{"compound": "bare Mo(110)", "system": "reaction Ru(tmm)(CO)3 → C7H5O3Ru* + H* (by C-H scission; Ru(tmm)(CO)3 = tricarbonyl(trimethylenemethane)ruthenium) at a full inhibitor layer of trimethoxy(propyl)silane (bound by Si(nPr)(OMe)3 → SiC5H13O2* + CH2O* + ½ H2; 2.0 per nm²), 1.54 nm² cell, gas at 10 Pa", "method": "transition-state theory on optB88-vdW//r2SCAN+rVV10", "remark": "not checked against measurements; an unconfirmed saddle; assumes that the H is carried off; with estimated vibrations", "log10(r_net / s⁻¹) per site at 150 °C, competing reactions neglected": -4.0, "log10(r_net / s⁻¹) per site at 250 °C, competing reactions neglected": -3.8, "log10(r_net / s⁻¹) per site at 350 °C, competing reactions neglected": -3.7}
{"compound": "an O vacancy holding one H in amorphous In2O3", "system": "mean over 13 sites with 4 In around the site, Fermi level at the conduction band minimum, against ½O2 and ½H2", "method": "HSE06 hybrid DFT", "remark": "a learned potential made the glass; not checked against measurements", "E^f (q = +1) [eV]": 2.50}
{"compound": "Mg-substituted m-phase HfO2 (P21/c) with a Mg cation fraction of 3.12% and a compensating O-vacancy fraction of 1.56%", "system": "epitaxially strained to the (001) plane of the polar phase at 0% biaxial strain, in its own lowest-energy orientation, single Hf31MgO63 SQS", "method": "r2SCAN+rVV10", "mean net Bader charge of Mg [e]": 1.77, "mean net Bader charge of Hf [e]": 2.72, "mean net Bader charge of O [e]": -1.37}
{"compound": "La4C2Br5", "space_group": "Immm", "system": "r2SCAN-optimized geometry with lattice parameters a < b < c", "method": "r2SCAN + Boltzmann transport with a constant mean free path", "remark": "this method missed its lab check; without dispersion, so weakly bound layers or chains may lie too far apart; a component's sign depends on the scattering that is assumed; may not be converged; so anisotropic that a polycrystal's value can lie far from the mean; numerically unsure, as it hardly conducts in one direction", "ordinary low-field Hall coefficient RH for B ∥ a at 295 K (negative for electrons) [×10⁻¹⁰ m³/C]": 6.03, "low-field ordinary Hall constant at 295 K for a field applied along the b direction (positive if hole-like) [×10⁻¹⁰ m³/C]": -24.9, "ordinary weak-field Hall coefficient at 295 K with the field along the c axis (negative for electron-like carriers) [×10⁻¹⁰ m³/C]": -14.9, "directional mean of the ordinary Hall coefficient for ωcτ ≪ 1 at 295 K (RH < 0 for electrons) [×10⁻¹⁰ m³/C]": -11.3}
{"compound": "H interstitial defect in amorphous InGaZnO4, cooling rate = 3 K/ps", "system": "charge: 0, H–Zn bonds: 1.67 Å and 1.71 Å, nearest O to H: 2.26 Å", "method": "r2SCAN meta-GGA", "remark": "a learned potential made the glass", "Bader charge on H [e]": -0.19}
{"compound": "vacant O site with 2 of the surrounding O atoms replaced by 2 N near the SiO2/InGaZnO4 interface (both amorphous, model 2)", "system": "2.3 Å deep in a-InGaZnO4, measured from interface 1", "method": "HSE06 hybrid DFT", "remark": "one site in one model; a metastable level; the glass itself may hold the carrier; includes a wider rearrangement of the stack; an unsure charge correction; its depth differs with its charge; this method missed its lab check", "trap energy ET − EV for the +3/+2 transition, with respect to the a-InGaZnO4 valence band [eV]": 2.35}
{"compound": "adsorbate-free rutile-type TiO2(110)", "system": "etch step *OH + *OH → *O + H2O(g) (H2O forming from OH and a neighbouring OH; once the site has reacted with 2 HF), lateral cell area of 1.15 nm²", "method": "transition-state theory on rev-vdW-DF2//r2SCAN+rVV10", "remark": "not checked against measurements; sensitive to the slab's thickness; the initial surface may have a lower form; the products lie above the transition state", "base-10 logarithm of the rate constant over the barrier, in s⁻¹, at 25 °C": -6.1, "base-10 logarithm of the rate constant over the barrier, in s⁻¹, at 250 °C": 2.1, "base-10 logarithm of the rate constant over the barrier, in s⁻¹, at 600 °C": 6.4}
{"compound": "bare W(110)", "system": "reaction SiH(NMe2)3 → SiH(NMe2)2* + NMe2* (SiH(NMe2)3 = tris(dimethylamino)silane) at a full inhibitor layer of butanethiol (bound by BuSH → C4H9* + S* + ½ H2; 2.7 per nm²), 1.48 nm² cell, gas at 10 Pa", "method": "transition-state theory on rev-vdW-DF2//r2SCAN+rVV10", "remark": "not checked against measurements; an unconfirmed saddle; the inhibitors move aside, over an unknown barrier; the product can fall back, so it assumes a further step that takes 1 s; with estimated vibrations", "log10(r_net / s⁻¹) per site at 150 °C, competing reactions neglected": -26.7, "log10(r_net / s⁻¹) per site at 250 °C, competing reactions neglected": -24.8, "log10(r_net / s⁻¹) per site at 350 °C, competing reactions neglected": -23.6}
{"compound": "In (indium)", "space_group": "I4/mmm", "system": "cleavage fracture on (101) planes, body-centred tetragonal structure, cut between atomic planes 2.72 Å apart", "method": "r2SCAN meta-GGA", "remark": "in r2SCAN the structure is unstable, or nearly so, even before it's strained", "decohesion stress at 0.15 Å opening without atomic relaxation [GPa]": 2.31, "decohesion stress at 0.3 Å opening without atomic relaxation [GPa]": 3.64, "decohesion stress at 0.45 Å opening without atomic relaxation [GPa]": 4.16, "decohesion stress at 0.56 Å opening without atomic relaxation [GPa]": 4.22, "decohesion stress at 0.6 Å opening without atomic relaxation [GPa]": 4.25, "decohesion stress at 0.8 Å opening without atomic relaxation [GPa]": 3.98}
{"compound": "ion-pair production in the gas phase (e + WHCl3 → WCl3⁺ + H⁻ + e)", "method": "r2SCAN-D4//ωB97X-D3(BJ)", "remark": "not checked against measurements; a ground state's spin is unsure", "thermochemical reaction threshold ΔE(0 K) [eV]": 10.26}
{"compound": "non-crystalline HfO2 with 6.7 surface OH groups per square nanometer", "system": "reaction O-H* + HfCp(NMe2)3 → O-Hf(C5H5)(NMe2)2* + HNMe2 (HfCp(NMe2)3 = (cyclopentadienyl)tris(dimethylamido)hafnium) at a full inhibitor layer of acetic acid (bound by AcOH + OH* → C2H3O2* + H2O; 6.7 per nm²), less one molecule per cell,, supercell area 1.19 nm², p_gas = 10 Pa", "method": "transition-state theory on r2SCAN+rVV10", "remark": "not checked against measurements; a surface atom is drawn up, over an unknown barrier; from a constrained structure, not a true saddle; one patch of a glass that a learned potential made; the top may be a constrained point on the way into the layer; with estimated vibrations", "Arrhenius activation energy at 250 °C, relative to the adsorbed state [eV]": 2.46, "log10(ν / s⁻¹) of the reaction out of the adsorbed state at 250 °C": 8.1, "log10[k(250 °C)/s⁻¹] for the adsorbed precursor state reacting": -15.6, "log10 of the reactive sticking coefficient at 250 °C": -28.3}
{"compound": "cristobalite-like GeSe2", "space_group": "I-42d", "system": "Mg on Ge's site", "method": "DD-RSH-CAM", "(0/2−) CTL above the VBM [eV]": 1.27, "(0/2−) CTL below the CBM [eV]": 1.60}
{"compound": "gaseous 1-C4H8", "system": "name: 1-butene", "method": "binary-encounter-Bethe (BEB) theory on Hartree-Fock orbitals with an ωB97M-V threshold", "remark": "not checked against measurements", "E(σ_max) for electron-impact ionization [eV]": 74}
{"compound": "non-crystalline SiO2 with 4.1 surface OH groups per square nanometer", "system": "reaction O-H* + Hf(NEtMe)4 → O-Hf(NEtMe)3* + HNEtMe (Hf(NEtMe)4 = tetrakis(ethylmethylamido)hafnium) at a full inhibitor layer of acetic acid (bound by AcOH + OH* → C2H3O2* + H2O; 3.4 per nm²), less one molecule per cell,, supercell area 1.45 nm², p_gas = 10 Pa", "method": "transition-state theory on r2SCAN+rVV10", "remark": "not checked against measurements; one patch of a glass that a learned potential made; the separated products may be too high; the slab has a lower form; with estimated vibrations", "Arrhenius desorption energy E_des of the gaseous product, T = 250 °C [eV]": 0.55, "log10 of the pre-exponential factor for product desorption in s⁻¹ at 250 °C": 18.1, "log10(k_des/s⁻¹) of the gaseous product at 250 °C": 12.8}
{"compound": "the reaction cymene* → cyclo[C(CH(CH2)(CH3))CHCHC(CH3)CHCH]* + H* on Ru(10-15)", "system": "cymene: p-cymene", "method": "optB88-vdW//rev-vdW-DF2", "remark": "the same calculation in rev-vdW-DF2 missed its lab check", "ETS − EIS, with the adsorbed reactant as initial state [eV]": 0.47, "transition-state energy relative to the gas-phase reactant [eV]": -2.29}
{"compound": "a 5-atom W cluster on θ-TaN(0001), with a full layer of NH in the places of the next N", "system": "unreacted with the surface", "method": "DFT (PBEsol)", "remark": "the same calculation in r2SCAN+rVV10 missed its lab check; a larger cell may hold a lower, longer shape; rests on an intact structure that is metastable against reacting with the surface; an idealized termination", "energy of the heaped or upright form less the flat-lying form [eV]": -5.49}